Simulation summary

When MgZnO<sub>2</sub>, Pmc2₁ phase, with 6.25% of Zn replaced by Mo (1.3 × 10^21 cm^-3) (ordered alloy, periodic array of neutral dopants, at the undoped r2SCAN lattice, site symmetry 1) is calculated with r²SCAN (remark: not checked against measurements; another form is close in energy, and other methods may prefer it), the mean nearest-neighbor distance of Mo is 2.119 Å, the shortest nearest-neighbor distance of Mo is 2.014 Å, the longest nearest-neighbor distance of Mo is 2.291 Å, the displacement of Mo from the lattice site is 0.35 Å, the magnetic moment per dopant is 3.93 μB and the mean nearest-neighbor distance of the replaced atom in the undoped host is 1.982 Å.